{"formula": "interstitial F in a stack of monoclinic HfO2(010) between TiN(001) electrodes with 7.5 more O per nm²", "case": "10.8 Å from the electrode's outer plane at interface 2, in the monoclinic HfO2, 9.4×10¹³ per cm²", "xc": "r2SCAN meta-GGA", "remark": "one site in one model", "stable charge state for EF at the electrode Fermi level [e]": -1, "electrons donated by the defect to the electrode (Bader)": -0.35, "Bader charge of the F atom [e]": -0.81, "nearest-neighbor distance of the F atom, to Hf [angstrom]": 2.160}
{"formula": "interstitial O in a stack of amorphous HfO2 and amorphous SiO2 between TiN(001) electrodes with 1.7 more O per nm²", "case": "9.4 Å from the electrode's outer plane at interface 1 (with the amorphous HfO2) and 2.8 Å from the boundary between the oxides, in the amorphous HfO2, 8.6×10¹³ per cm²", "xc": "HSE06 hybrid DFT", "remark": "one site in one model; includes another atom's leaving its site; the charge is unsure", "stable charge state for EF at the electrode Fermi level [e]": -2}
{"formula": "O interstitial in a Ti₃AlC(001)/monoclinic HfO₂(001)/Ti₃AlC(001) stack", "case": "4.7 Å from the electrode's outer plane at interface 1, in the monoclinic HfO2, 7.5×10¹³ per cm²", "xc": "HSE06 hybrid DFT", "remark": "one site in one model; the defect moves or rebonds away from this site; the charge is unsure; run without spin", "stable charge state for EF at the electrode Fermi level [e]": -2}